Within r2SCAN+rVV10, RbBaAsI<sub>6</sub> (P312) is found to have a field gradient Vzz (I) of 47.9 ×10²¹ V/m², a field gradient's asymmetry (I) of 0.25, a quadrupole coupling size (I) of 797 MHz and a highest NQR line (I) of 236 MHz.
Within r2SCAN, ScTi<sub>4</sub>Pt<sub>5</sub> (P4/mmm) is found to have a resistivity times mean free path along worst axis of 10.8 ×10⁻¹⁶ Ω m².